CrO5P in P-1 by HSE06 hybrid DFT → theoretical least direct gap 3.44 eV
C8H8Ag2CoN6O11 in P-1 by r2SCAN+rVV10 → nearest neighbours (O–H) 0.97 Å, nearest neighbours (C–O) 1.23 Å, nearest neighbours (N–N) 1.32 Å, nearest neighbours (C–N) 1.34 Å, nearest neighbours (Co–O) 2.05 Å, nearest neighbours (Ag–N) 2.14 Å
Cr2Li3NpS6 in C2/m by r2SCAN meta-GGA → electrons per atom (filled shells, Cr 3d) 4.7, band centre from the valence band top (filled shells, Cr 3d) -2.99 eV, electrons per atom (filled shells, Np 6d) 2.1, electrons per atom (filled shells, Np 5f) 4.2, band centre from the valence band top (filled shells, Np 5f) -0.49 eV, electrons per atom (filled shells, S 3p) 4.8
P6Pu5Y in C2/m by r2SCAN meta-GGA → formation energy -1.58 eV per atom
FeY in Pnma by r2SCAN meta-GGA → states at the Fermi level 0.76 per eV per atom
La2Rh2AsPO2 in P4mm by r2SCAN meta-GGA → interband ε2 (0.5 eV) 7.9, interband ε2 (0.75 eV) 7.7, interband ε2 (1 eV) 7.8, interband ε2 (1.25 eV) 3.2, interband ε2 (1.5 eV) 2.1, interband ε2 (2 eV) 6.5
BaAgZrF7 in Pnma by r2SCAN meta-GGA → field gradient Vzz (Zr) 7.05 ×10²¹ V/m², field gradient's asymmetry (Zr) 0.64, quadrupole coupling size (Zr) 30.0 MHz, highest NQR line (Zr) 8.42 MHz
Al3AuHf2 in Fmmm by r2SCAN meta-GGA → colour CIELAB (L*) 76, colour CIELAB (a*) 1, colour CIELAB (b*) 0.00, colour CIELAB (C*) 1